Computed values

Calculations on monoclinic SrAgI<sub>2</sub>Br (C2, no. 5) with PBEsol (remark: without LO-TO splitting) yield a highest optical phonon frequency at Γ of 150 1/cm.

Calculations on Y2O3 (P63/mmc) with LDA yield a frequency of the lowest Γ-point optical mode (negative values denote imaginary frequencies) of -74.93 1/cm.

Calculations on SrIr2Ge2 (I4/mmm) with r2SCAN yield an electronic density of states near the Fermi level (within about 0.2 eV) of 0.240 states/eV per atom, a free-carrier plasma energy averaged over all directions of 4.030 eV, a basal-plane Drude plasma energy ħω_p of 3.435 eV, a ħω_p,c of 5.012 eV, a directionally averaged resistivity–mean free path product of 22.26 10⁻¹⁶ Ω m² and a bulk resistivity × MFP, basal plane of 27.61 10⁻¹⁶ Ω m².

Calculations on rhombohedral manganese metasilicate (R-3, no. 148) ((0001)-plane biaxial strain: +1.6%) with PBEsol yield a largest on-site spin moment of 4.129 μB, an energy relative to the unstrained structure of 6.409 meV/atom and a mean in-plane stress σ<sub>∥</sub> (positive = tensile) of 6.747 GPa.